Computed values

transition-state theory on optB88-vdW//r2SCAN+rVV10 predicts that MoO2Cl2 adsorbed on a full inhibitor layer of butanethiol (bound by BuSH → C4H9S* + ½ H2; 6.1 per nm²) on bare W(110) slab (1.48 nm² cell) (remark: not checked against measurements; it binds more strongly between the inhibitors; rates may be too high at low temperature; the adsorbed precursor is ionized, so this holds only at about one per cell; with estimated vibrations) has a Arrhenius activation energy of molecular desorption (400 °C) of 0.65 eV, a log10 of the rate constant of molecular desorption in s⁻¹ (250 °C) of 10.1, a log10 of the rate constant of molecular desorption in s⁻¹ (400 °C) of 11.5 and a log10 of the rate constant of molecular desorption in s⁻¹ (550 °C) of 12.4.